According to DFT-r2SCAN, hafnium replacing titanium in beta-aluminum titanate (No. 63) (substituted fraction x = 1/6) (remark: doubtful: two programs disagree under PBEsol) has an energy of substitution of -0.68 eV.
At the SevenNet-0+D3(BJ) (machine-learned potential) level, AlInAsSb (No. 160) shows a V/N of 28.6 Å3/atom.
At the MACE-MPA-0 (machine-learned potential) level, PtFe3 (No. 139) (remark: doubtful: it relaxed to a cell whose proportions differ from the given one's by over 8%) shows a bulk elastic modulus of 178 GPa.
At the r2SCAN+rVV10 level, iridium replacing platinum in PtFe2 (No. 227) (substituted fraction x = 1/8) shows a near-Fermi-level density of states (DOS, window half-width ≈ 0.4 eV) of 0.479 states/eV per atom, a spin polarization near the Fermi level of -47.64 % and a maximum site-projected spin moment of 2.863 μB.
According to DFT-HSE06, Al8Fe4La (No. 12) has a near-Fermi-level density of states (DOS, window half-width ≈ 0.4 eV) of 0.298 states/eV per atom, a spin polarization near the Fermi level of -24.80 % and a maximum site-projected spin moment of 2.849 μB.
According to DFT-r2SCAN, Ni substituting for Zn (4-fold site) in CaZn3Al (I4mm) (1 in 15) has a unit cell dimension a of 4.239 Å, a cell length c of 10.46 Å, a mean distance between the dopant and its 4 nearest neighbours of 2.412 Å and a lattice volume change on a per-atom basis of -1.281 %.
According to DFT-r2SCAN, a (110) film of Zr2TiCu (about 11 Å thick, with Mn for the outermost Cu) (remark: doubtful) has a near-Fermi-level density of states (DOS, window half-width ≈ 0.2 eV) of 1.129 states/eV per atom.
According to vdW-DF2, Au2NiSb6 (No. 162) has a near-Fermi-level density of states (DOS, window half-width ≈ 0.2 eV) of 0.401 states/eV per atom.
According to DFT-r2SCAN, Ni2Pt5Co2Fe (No. 123) has a near-Fermi-level density of states (DOS, window half-width ≈ 0.2 eV) of 0.833 states/eV per atom, a spin polarization near the Fermi level of -61.94 %, a shear modulus (VRH average) of 101.0 GPa, a Hill Young's modulus E_H of 264.4 GPa, an elastic constant C11 of 414.4 GPa and an elastic constant C12 of 118.0 GPa.
According to DFT-r2SCAN, ruthenium replacing indium in epsilon-indium sulfide (substituted fraction x = 1/12) has a unit cell dimension a of 6.562 Å, a cell length c of 17.52 Å, a mean distance between the dopant and its 6 nearest neighbours of 2.420 Å and a lattice volume change on a per-atom basis of -2.436 %.
According to r2SCAN+SOC, elpasolite CuNaRb2F6 has a total magnetic moment per atom of 0.20 μ_B/atom.
As measured, CdSeO4 (phase not stated) has a formation enthalpy of -633 kJ/mol, or -1.093 eV/atom (single crystal, 298 K). At the MACE-MPA-0+D3(BJ) (machine-learned potential) level, cadmium selenate (No. 31) shows a formation energy of -1.07 eV atom⁻¹.